First-principles data

| crystal | symmetry | functional | Bader volume averaged over Ag sites [Å3] | Bader volume averaged over Ba sites [Å3] | Bader volume averaged over F sites [Å3] |
|---|---|---|---|---|---|
| BaAg<sub>3</sub>F<sub>12</sub> | R-3c | DFT-r2SCAN | 14.6 | 22.7 | 13.8 |